Computed values

r²SCAN predicts that Y5In2Ga (Pbam, No. 55) has a first-neighbor distance r(Y–Ga) of 2.98 Å and a first-neighbor distance r(Y–In) of 3.16 Å.

HSE06 predicts that C16H11N3 (P-1, No. 2) has a theoretical Eg^dir of 2.52 eV and a theoretical Eg^SOC of 2.51 eV.

r²SCAN gives Pt2AgB2 (I4/mmm) a shear modulus G of 56.3 GPa, a Young's modulus (Y) of 151 GPa, a Poisson's ratio (μ) of 0.35, a density of 13.5 g/cm^3, a bulk modulus (K) of 164 GPa and a universal elastic anisotropy (AU) of 0.85.

r²SCAN gives CoRhPt6 (P4/mmm, No. 123) a formation energy from the elements of -0.07 eV/atom.

r2SCAN+rVV10 predicts that Y6SnBi2Te3 (C2/m, No. 12) has a shear modulus G of 37.3 GPa, a Young's modulus (Y) of 93.3 GPa, a Poisson's ratio (μ) of 0.25, a density of 6.70 g/cm^3, a bulk modulus (K) of 62.1 GPa and a universal elastic anisotropy (AU) of 1.3.

r²SCAN gives HfZnGe (P4/nmm, No. 129) an imaginary part of the interband dielectric function at 0.5 eV of 44, an imaginary part of the interband dielectric function at 0.75 eV of 37, an imaginary part of the interband dielectric function at 1 eV of 30, an imaginary part of the interband dielectric function at 1.25 eV of 26, an imaginary part of the interband dielectric function at 1.5 eV of 23 and an imaginary part of the interband dielectric function at 2 eV of 19.

r²SCAN gives YCoIn4 (Cmcm, No. 63) a first-neighbor distance r(Co–In) of 2.57 Å, a NN In–In separation of 2.94 Å and a first-neighbor distance r(Y–In) of 3.23 Å.

r²SCAN predicts that NbMn2 (Fd-3m) has an electric field gradient (EFG) Vzz at niobium nuclei of 1.13 ×10²¹ V/m², an EFG asymmetry parameter η at the Nb site of 0.39, a magnitude of the Nb quadrupole coupling constant of 8.78 MHz, a highest Nb NQR frequency of 1.45 MHz, an electric field gradient (EFG) Vzz at manganese nuclei of 0.20 ×10²¹ V/m² and an EFG asymmetry parameter η at the Mn site of 0.73.

r2SCAN+rVV10 predicts that BaInBi (P3m1) has a first-neighbor distance r(In–Bi) of 3.07 Å and a first-neighbor distance r(Ba–In) of 3.47 Å.

r²SCAN predicts that Sr2Ni4BiSb3 (P-4m2, No. 115) has an avg. Bader vol. (Sr) of 18.7 Å^3, an avg. Bader vol. (Ni) of 16.5 Å^3, an avg. Bader vol. (Bi) of 26.3 Å^3 and an avg. Bader vol. (Sb) of 27.3 Å^3.

r²SCAN predicts that Sc2AgAu (P4/mmm) has a formation energy from the elements of -0.57 eV/atom.

r2SCAN+rVV10 predicts that RbZr2Se6 (Immm) has a CIE 1976 lightness of 66, an a* coordinate in CIELAB color space of 1, a b* (CIELAB color) of 13 and a chroma (C*ab) of 13.

r²SCAN gives SrNpVO6 (P312, No. 149) an in-plane (ab) electron effective mass of 2.2 m_0 and an effective electron mass in the c direction of 18 m_0.

r²SCAN gives RhPt2Zn (P4/mmm, No. 123) a NN Pt–Pt separation of 2.71 Å and a first-neighbor distance r(Rh–Zn) of 2.71 Å.

r²SCAN predicts that BaSrPt8B2 (P6/mmm) has a plasma frequency of 3.63 eV, a square root of the mean-square Fermi velocity of 4.49 ×10⁵ m/s, a ρ0 × λ of 18.0 ×10⁻¹⁶ Ω m², a minimum plasma frequency of 2.78 eV, a max. plasma freq. of 4.91 eV and a resistivity–mean free path product along the best axis of 10.7 ×10⁻¹⁶ Ω m².

r²SCAN predicts that Zr5S4 (I4/m) has a cell volume per atom of 20.6 A^3/atom.